Calculated properties

TaPd in P4/mmm, #123 by mBEEF -> computed band gap 0.00 eV
VTeSe4 in C2/m, sheet, 2 layers by rVV10 -> mean distance to the nearest neighbour 2.604 Å, height between the outermost atoms 9.195 Å, mean spacing of the layers 6.040 Å
Cu3Au2Sn in C2 by r2SCAN (remark: doubtful: two programs disagree under PBEsol) -> lattice constant a 8.923 Å
HfZrS<sub>2</sub>Te<sub>2</sub>, neutral hafnium on the tellurium site (next to 1 Hf and 2 Zr) in a sheet, 36-atom cell, chemical potentials of the pure elements by AM05 (remark: doubtful: it includes the strain energy of another functional's geometry) -> formation energy 4.38 eV
beta-HfMo2O8 in C2/c, Ta substituting for Hf, 1 in 4 by HSE06 -> computed widest gap near the Fermi level 3.447 eV, computed gap between filled and empty levels 0.049 eV, net spin moment of the cell 1 μB, largest spin moment on one atom 0.389 μB
monazite-type LaVO<sub>4</sub>, vanadium-site lutetium, substituted fraction x = 1/4 by PBEsol -> computed gap between filled and empty levels 0.344 eV
SrCaAg<sub>2</sub> in P4/mmm, #123 by LDA (remark: doubtful: it includes the strain energy of another functional's geometry) -> formation energy -0.29 eV per atom
Sr<sub>2</sub>CdPAs in Cmc2<sub>1</sub>, #36 by PBEsol -> formation energy -0.95 eV per atom
BaP2O4H4 in Ccce, F substituting for O, 1 in 16 by HSE06+D3(BJ) -> computed gap between filled and empty levels 2.788 eV, net spin moment of the cell 1 μB, largest spin moment on one atom 0.145 μB
Sr<sub>3</sub>NiAg in P-1, #2 by vdW-DF2 -> density of states within about 0.4 eV of the Fermi level 0.864 states/eV per atom
SrIr5Zn7 in C2, neutral Ir-on-Zn antisite (next to 4 Ir and 6 Zn), 26-atom cell, from the pure elements by r²SCAN+SOC (remark: doubtful: it includes the strain energy of another functional's geometry) -> formation energy 1.16 eV
wurtz-stannite Cu<sub>2</sub>HgSiSe<sub>4</sub>, mercury-site antimony, substituted fraction x = 1/4 by LDA (remark: doubtful: it includes the strain energy of another functional's geometry) -> substitution energy 1.56 eV
BiGaO<sub>3</sub> in P2<sub>1</sub>/c, #14, (001) surface, film 11.3 angstroms in thickness by r²SCAN+rVV10 -> ionization potential 6.02 eV
Ba<sub>2</sub>SiTeS<sub>3</sub> in Cc, #9 by SCAN -> mean electron effective mass 1.00 electron masses
Ge<sub>2</sub>Si<sub>3</sub> in C2/c, #15, (110) surface, hydrogen-terminated film, 9.4 Å thick by LAK -> ionization potential 4.97 eV
SnSi<sub>5</sub>C<sub>2</sub>Ge<sub>4</sub> in P1, #1, neutral carbon vacancy (next to 3 Si and 1 Sn), 24-atom cell, chemical potentials of the pure elements by LDA (remark: doubtful: it includes the strain energy of another functional's geometry) -> formation energy -2.07 eV
LiRaFeF<sub>6</sub> in P312, #149 by PBEsol -> volume 15.2 Å³ per atom
WPd12In3 in P4/mmm, neutral Pd vacancy (site 3 of 5), 32-atom cell, from the pure elements by r2SCAN -> formation energy 1.31 eV
Cs<sub>2</sub>TaSI<sub>5</sub> in I4mm, #107, sulfur-site phosphorus, substituted fraction x = 1/4 by DD-RSH-CAM (remark: doubtful) -> computed widest gap near the Fermi level 1.414 eV, computed gap between filled and empty levels 1.414 eV
Pb<sub>3</sub>SnSe<sub>4</sub> in P4/mmm, #123 by r2SCAN -> formation energy -0.61 eV per atom
AuAs<sub>2</sub>F<sub>12</sub> in P-1, #2 by r²SCAN+D4 -> density of states within about 0.4 eV of the Fermi level 0.180 states/eV per atom
Zr<sub>2</sub>Nb<sub>2</sub>C<sub>3</sub> in R-3m, #166 by PBEsol -> bulk modulus 204 GPa
stannite Cu<sub>2</sub>HgSiTe<sub>4</sub>, copper-site lead, substituted fraction x = 1/10 by PBEsol -> substitution energy 1.19 eV
Hf<sub>5</sub>AgSn<sub>3</sub> in P6<sub>3</sub>/mcm, #193, neutral tin vacancy, 36-atom supercell by r2SCAN -> mean outward shift of the defect site's first shell of neighbours -0.364 Å, largest shift of a host atom 1.910 Å